{"compound": "ScV₂", "space_group": "I4/mmm", "method": "PBEsol+DMFT", "calculated energy band gap [eV]": 0.00}
{"compound": "MnFe₂Ni₂", "space_group": "R-3m", "system": "(0001) face, 12.0 Å film", "method": "BEEF-vdW", "electronic density of states near the Fermi level (within about 0.2 eV) [states/eV per atom]": 1.003, "spin polarization around the Fermi energy [%]": -66.54, "highest spin magnetic moment among all atomic sites [μ_B]": 3.327}
{"compound": "Be₂HgZnS₄", "space_group": "Cm", "system": "(0 1 0) face, 7.3 Å film", "method": "HSEsol", "E_vac − E_CBM [eV]": 3.44}
{"compound": "Ba₂Pt₆BGe", "space_group": "R-3m", "system": "Cl at the B position, 1 in 4", "method": "HSE06", "ΔE_sub [eV]": 2.96}
{"compound": "Hf2ZrSiC4", "space_group": "P3m1", "system": "B substituting for Si, 1 in 4", "method": "r²SCAN", "lattice parameter a [angstrom]": 3.603, "unit-cell edge length c [angstrom]": 10.48, "mean dopant–nearest-neighbour distance [angstrom]": 1.562, "atomic volume change ΔΩ/Ω0 [%]": 1.739}
{"compound": "BaZnO2", "space_group": "Pna21", "system": "(100) surface, 12.6 Å film", "method": "r²SCAN", "nearest-neighbor distance averaged over all atoms [angstrom]": 2.061, "vertical distance between the film's topmost and bottommost nuclei [angstrom]": 12.14, "shortest interatomic contact [angstrom]": 1.866}
{"compound": "Sr2Al7Si", "space_group": "P-4m2", "method": "r²SCAN", "electronic density of states near the Fermi level (within about 0.4 eV) [states/eV per atom]": 0.268}
{"compound": "MgZrRuRh", "space_group": "F-43m", "system": "(1 1 0) face, 4.5 Å film", "method": "SevenNet-0 (machine-learned potential)", "specific surface energy [J m⁻²]": 1.58}
{"compound": "Mg₃RhCu₂In₃", "space_group": "P-62m", "system": "(10-10) face, 6.6 Å film", "method": "HISS", "remark": "doubtful: it includes the strain energy of another functional's geometry", "specific surface energy [J m⁻²]": 0.89}
{"compound": "Sn₂Ge₃STe₄", "space_group": "Cm", "method": "HSE06", "median energy of optical transitions [eV]": 1.810}
{"compound": "Mg2AlGa3S4Se4", "space_group": "P1", "method": "PBEsol", "average volume per atom [Å^3/atom]": 23.4}
{"compound": "Mg₅STe₄", "space_group": "I-4m2", "system": "(1 0 0) face, 9.0 Å film", "method": "HSEsol", "remark": "doubtful: the cells may differ in a second way, such as a distortion that only some of them made, so their differences needn't come from the stated change", "ionization potential [eV]": 6.29}
{"compound": "Au₂CuAgS₈", "space_group": "P2", "method": "PET-OMat-S (machine-learned potential)", "Hill-averaged shear modulus GH [GPa]": 18.92, "aggregate Young's modulus Y (VRH) [GPa]": 48.38, "frequency of the highest optical mode at Γ in the computed cell [cm^-1]": 451.3, "polycrystalline Poisson's ratio ν (Hill average)": 0.279, "polycrystalline P-wave velocity [km s⁻¹]": 3.338, "polycrystalline transverse sound velocity [km s⁻¹]": 1.849}
{"compound": "InGa₃Al₂P₆", "space_group": "C2", "system": "(1 0 0) face, 11.7 Å film", "method": "BEEF-vdW", "E_vac − E_CBM [eV]": 4.40}
{"compound": "Pd6AuCu2Sn3", "space_group": "Pmmm", "system": "neutral Cu vacancy, 24-atom cell, from the pure elements", "method": "PET-OMat-S (machine-learned potential)", "formation energy [eV]": 0.39}
{"compound": "Ta₁₅PbW₁₆", "space_group": "I4mm", "method": "MS-PBEl", "electronic density of states near the Fermi level (within about 0.4 eV) [states/eV per atom]": 0.684}
{"compound": "La3AgAl3Ge2", "space_group": "P-62m", "method": "r²SCAN", "electronic density of states near the Fermi level (within about 0.2 eV) [states/eV per atom]": 0.457}
{"compound": "Ga₂TeSe", "space_group": "P2/m", "method": "SCAN+rVV10", "average volume per atom [Å^3/atom]": 27.5}
{"compound": "Ti₂RuRh", "space_group": "Fm-3m", "system": "neutral H interstitial, 32-atom cell, from the pure elements", "method": "r²SCAN", "formation energy [eV]": 0.25}
{"compound": "Hf₂Zr₃Rh₃", "space_group": "Immm", "system": "(1 0 0) face, 6.8 Å film", "method": "r²SCAN", "calculated energy band gap [eV]": 0.00}
{"compound": "BaCuBi", "space_group": "P-6m2", "system": "(11-20) face, 11.6 Å film", "method": "HISS", "remark": "doubtful: it includes the strain energy of another functional's geometry", "specific surface energy [J m⁻²]": 0.64}
{"compound": "ScFe₂Pt₉", "space_group": "P4/mmm", "method": "r²SCAN", "remark": "not the ground state", "electronic density of states near the Fermi level (within about 0.4 eV) [states/eV per atom]": 0.679, "spin polarization around the Fermi energy [%]": -10.33, "highest spin magnetic moment among all atomic sites [μ_B]": 3.641}
{"compound": "CsKZn₂As₂", "space_group": "P-3m1", "system": "(11-20) face, 10.5 Å film", "method": "HSE06", "specific surface energy [J m⁻²]": 0.38}
{"compound": "PtCu₂", "space_group": "P-3m1", "method": "EV93", "electronic density of states near the Fermi level (within about 0.2 eV) [states/eV per atom]": 0.372}
{"compound": "BaRh₂Ge₂", "space_group": "I4/mmm", "system": "(1 0 1) face, 7.9 Å film", "method": "PBEsol", "electronic density of states near the Fermi level (within about 0.2 eV) [states/eV per atom]": 0.685}
{"compound": "Ti₆BP₂", "space_group": "P-62m", "system": "neutral H interstitial, 27-atom cell", "method": "LDA", "electronic density of states near the Fermi level (within about 0.4 eV) [states/eV per atom]": 0.518}
{"compound": "Sc₃AgIn₂", "space_group": "P-3m1", "method": "r²SCAN+rVV10", "enthalpy of formation [eV atom⁻¹]": -0.48}
{"compound": "D019 MoCo₃", "system": "Cd at the Mo position, 1 in 6", "method": "HISS", "electronic density of states near the Fermi level (within about 0.4 eV) [states/eV per atom]": 0.374, "spin polarization around the Fermi energy [%]": 17.90, "net μ_spin per cell [μ_B]": 32.27, "highest spin magnetic moment among all atomic sites [μ_B]": 1.945}
{"compound": "Ni2BiSbAs2", "space_group": "P21", "method": "PET-OMat-S (machine-learned potential)", "average volume per atom [Å^3/atom]": 19.0}
{"compound": "CdHgO₂", "space_group": "R-3m", "system": "(11-20) face, 3.5 Å film", "method": "PBEsol", "specific surface energy [J m⁻²]": 0.38}
{"compound": "FePd₈CuNi", "space_group": "Cm", "method": "PET-OMat-S (machine-learned potential)", "polycrystalline transverse sound velocity [km s⁻¹]": 2.264, "elastic-constant Debye temperature TD [K]": 310.4}
{"compound": "Co₃PdNi₂", "space_group": "P4/mmm", "system": "(1 0 1) face, 4.9 Å film", "method": "HISS", "total magnetic moment per atom [μ_B/atom]": 1.44}